Simulation summary

crystal & space group & method & density [g/cm^3] & energy above the convex hull of competing phases [meV atom⁻¹] \\
\hline
SrCaPrSbO6 & P-1 & DFT (r2SCAN) & 5.59 & 41 \\